DFT results

Calculations on tetragonal Zr4NbC4 in I4/m, no. 87 with r²SCAN yield a L* value of 72, an a* (CIELAB colour) of 3, a CIELAB b* of 5 and a CIE 1976 a,b chroma of 5.
With r²SCAN, we obtain for tetragonal Y2RhIr3Si4 in P-4m2, no. 115 a product of resistivity and electron mean free path along the least favourable axis of 21.2 ×10⁻¹⁶ Ω m².